Simulation summary

Q: What does PET-MAD-S 1.6 (machine-learned potential) give for Pt₅SnPb (P4/mmm)?
A: The G_VRH is 41.28 GPa, the aggregate Young's modulus Y (VRH) is 113.5 GPa, the second-order elastic constant C11 is 190.6 GPa, the second-order elastic constant C12 is 132.1 GPa, the second-order elastic constant C13 is 130.8 GPa and the second-order elastic constant C33 is 192.3 GPa.

Q: What does PBEsol give for B₂AlSb₃ (I4̄m2)?
A: The G_VRH is 51.31 GPa, the aggregate Young's modulus Y (VRH) is 127.3 GPa, the second-order elastic constant C11 is 161.4 GPa, the second-order elastic constant C12 is 25.77 GPa and the second-order elastic constant C13 is 53.91 GPa.